First-principles data

Q: What does RPBE on r2SCAN geometries give for slip by 1/3[11-20] on (0001) in TiSi2 (P6222) (between atomic planes 2.19 Å apart) (remark: not checked against measurements)?
A: The unstable stacking fault energy (relaxed only along the normal) is 1356 mJ/m².